When K2CdF4 (I4/mmm) is calculated with DFT-r2SCAN, the mean atomic volume is 18.1 Å^3/atom.
When BaS3Se (R3m) is calculated with DFT-r2SCAN, the mean atomic volume is 27.1 Å^3/atom.